DFT results

Compound  Symmetry  Case  Functional  Result
triclinic IAtCl2  P-1  pressurized to 0.5 GPa  ωB97X  theoretical Eg^dir 5.425 eV
hexagonal NTe  P-6m2  -  RPA@r2SCAN  energy relative to the Cmcm phase 617.9 meV/atom
CdPb2SnS4  C2/m  on the lattice of MgPb2SnS4  DFT-PBEsol  ⟨dNN⟩ 2.776 angstrom; average Cd-site bond length (6 nearest neighbors) 2.731 angstrom
FeNi9Cu2  P4/mmm  -  PET-OMat-S (machine-learned potential)  isotropic shear modulus μ (Hill approximation) 85.52 GPa; E_Hill 222.8 GPa; C11 253.4 GPa; C12 155.3 GPa; C13 156.3 GPa; C33 253.1 GPa